Computed values

## In$_2$(TeO$_3$)$_3$ (Pnma)
r2SCAN meta-GGA results
remark: without LO-TO splitting
highest optical phonon frequency at Γ: 731 1/cm